First-principles data

We ran r2SCAN meta-GGA on orthorhombic ScGaAl₆ in Cmmm, no. 65 and found that its mean Bader basin volume (Sc) is 11.6 Å³, its mean Bader basin volume (Ga) is 21.3 Å³ and its mean Bader basin volume (Al) is 17.1 Å³.
We ran r2SCAN meta-GGA on rhombohedral Ba₄PdO₆ in R-3c, no. 167 and found that its mean Bader basin volume (Ba) is 23.7 Å³, its mean Bader basin volume (Pd) is 11.2 Å³ and its mean Bader basin volume (O) is 14.3 Å³.
When MgCo2Ge in Fm-3m is calculated with r2SCAN meta-GGA, the mean Bader basin volume (Mg) is 4.7 Å³, the mean Bader basin volume (Co) is 14.1 Å³ and the mean Bader basin volume (Ge) is 15.8 Å³.
We ran r2SCAN meta-GGA on orthorhombic ThCo₂SiC in Cmcm, no. 63 and found that its mean Bader basin volume (Th) is 19.0 Å³, its mean Bader basin volume (Co) is 12.3 Å³, its mean Bader basin volume (Si) is 15.0 Å³ and its mean Bader basin volume (C) is 11.6 Å³.
We ran r2SCAN meta-GGA on orthorhombic Pr₃OsO₇ in Cmcm, no. 63 and found that its mean Bader basin volume (Pr) is 17.0 Å³, its mean Bader basin volume (Os) is 10.8 Å³ and its mean Bader basin volume (O) is 13.7 Å³.
We ran r2SCAN meta-GGA on monoclinic CaGa₂GeO₆ in C2/c, no. 15 and found that its mean Bader basin volume (Ca) is 12.6 Å³, its mean Bader basin volume (Ga) is 8.1 Å³, its mean Bader basin volume (Ge) is 8.4 Å³ and its mean Bader basin volume (O) is 15.4 Å³.
We ran r2SCAN+U on SrCuAs2O7 in P21/c and found that its mean Bader basin volume (Sr) is 17.1 Å³, its mean Bader basin volume (Cu) is 10.5 Å³, its mean Bader basin volume (As) is 7.5 Å³ and its mean Bader basin volume (O) is 15.2 Å³.
We ran r2SCAN meta-GGA on NaMg2RuH7 in P63/mmc and found that its mean Bader basin volume (Na) is 9.3 Å³, its mean Bader basin volume (Mg) is 5.9 Å³, its mean Bader basin volume (Ru) is 17.9 Å³ and its mean Bader basin volume (H) is 9.8 Å³.
When Cs2CrF6 in Fm-3m is calculated with r2SCAN+U, the mean Bader basin volume (Cs) is 34.9 Å³, the mean Bader basin volume (Cr) is 6.3 Å³ and the mean Bader basin volume (F) is 15.7 Å³.
We ran r2SCAN meta-GGA on monoclinic ZrTiNb in C2/m, no. 12 and found that its mean Bader basin volume (Zr) is 18.6 Å³, its mean Bader basin volume (Ti) is 14.7 Å³ and its mean Bader basin volume (Nb) is 25.3 Å³.
When monoclinic Na₃Y₂PuSe₆ in C2/m, no. 12 is calculated with r2SCAN+rVV10, the mean Bader basin volume (Na) is 9.5 Å³, the mean Bader basin volume (Y) is 15.2 Å³, the mean Bader basin volume (Pu) is 21.3 Å³ and the mean Bader basin volume (Se) is 37.8 Å³.
We ran r2SCAN meta-GGA on orthorhombic NaB₁₂CP in Ima2, no. 46 and found that its mean Bader basin volume (Na) is 7.3 Å³, its mean Bader basin volume (B) is 7.1 Å³, its mean Bader basin volume (C) is 13.2 Å³ and its mean Bader basin volume (P) is 15.5 Å³.